DFT results

Compound, Symmetry, System, Method, Remark, Result, experiment
LuNbO4, "Pban, no. 50", -, SevenNet-0 (machine-learned potential), -, volume 11.9 Å³ per atom, -
Al4InP4Sb, "R3m, no. 160", "+3% [11-20] uniaxial strain, lateral dimensions fixed", HSE06, -, computed smallest direct gap 1.240 eV, -
Sr2CuZnO4, P4/mmm, -1% biaxial strain in the (001) plane, PBEsol, -, lowest optical phonon at the zone centre (negative if imaginary) 66.80 cm⁻¹, -
AgCu2Ga, "P-6m2, no. 187", -, PBEsol, -, bulk modulus 129 GPa, -
Cl6Cs2FrI3, "C2/m, no. 12", -, PBEsol, -, computed band gap 2.15 eV, -
alpha-W2C, P-3m1, -, LDA, doubtful: it includes the strain energy of another functional's geometry, energy of formation -0.01 eV per atom, formation enthalpy = -26.4 kJ/mol (298 K)
AlNaO2, "P63/mmc, no. 194", keeping the AgAlO2 lattice, SCAN, -, mean electron mass 0.41 electron masses, -
As4SbY5, "Immm, no. 71", -, r2SCAN, -, lowest optical phonon at the zone centre (negative if imaginary) 71.89 cm⁻¹, -
Al4NbNi3, "Pm, no. 6", -, MACE-MPA-0 (machine-learned potential), -, lowest optical phonon at the zone centre (negative if imaginary) 86.16 cm⁻¹, -
AlInN4Sc2, "Pm, no. 6", ε_biax = +1.5% in the (010) plane, r2SCAN, -, longest distance from In to its first shell of neighbours 2.233 Å; strain normal to the (010) plane -1.345 %, -
As2Mo, "C2/m, no. 12", under +4.5% shear between [001] and [010], r2SCAN, -, density of states within about 0.2 eV of the Fermi level 0.318 states/eV per atom; energy relative to the unstrained cell 8.035 meV/atom; shear stress 3.373 GPa, -
Ga2La3, "I4/mmm, no. 139", -, r2SCAN, without LO-TO splitting, top optical phonon 126 cm⁻¹, -
HfN4NbTi2, "P3m1, no. 156", -, r2SCAN, -, density 8.501 g/cm³; mean distance to the nearest neighbour 2.167 Å; lattice constant a 2.997 Å; lattice constant c 10.63 Å; mean distance from the Nb site to its 6 nearest neighbours 2.193 Å, -
CaAsH, P21/m, -, PBEsol+D3, -, energy of formation -0.83 eV per atom, -
spinel MgO4V2, "Fd-3m, no. 227", ε_biax = +2% in the (001) plane, PBEsol+SOC, not the ground state, net moment 0.56 μB per atom, -
AlMoTi3W, "I4/mmm, no. 139", -, HISS, -, volume 15.9 Å³ per atom, -
AsLa6PSe4, "C2/m, no. 12", -, r2SCAN+D4, doubtful: it includes the strain energy of another functional's geometry, energy of formation -2.17 eV per atom, -
Bi2SSb2Te5, "R3m, no. 160", -, rVV10, doubtful: the gap is so narrow that the bands may be inverted, mean electron mass 0.13 electron masses, -
HfSiTi, "P4/nmm, no. 129", -, PET-OMat-S (machine-learned potential), without LO-TO splitting, top optical phonon 340 cm⁻¹, -
HfN2Nb, "P-3m1, no. 164", -, SevenNet-0 (machine-learned potential), -, bulk modulus 298 GPa, -
As2CdCs2Mg, "P-4m2, no. 115", -, BEEF-vdW, -, lowest optical phonon at the zone centre (negative if imaginary) 51.60 cm⁻¹, -
S8V3W, "P-6m2, no. 187", keeping the WMo3S8 lattice, HLE17, -, net moment 0.25 μB per atom, -
CsGa2KPb2, "P4mm, no. 99", -, AM05, -, energy of formation -0.10 eV per atom, -
Ge3N8SiSn2, "R3m, no. 160", uniaxial strain ∥ [0001]: -0.75%, r2SCAN, -, "energy relative to the unstrained cell 0.816 meV/atom; uniaxial stress, positive in tension -3.263 GPa", -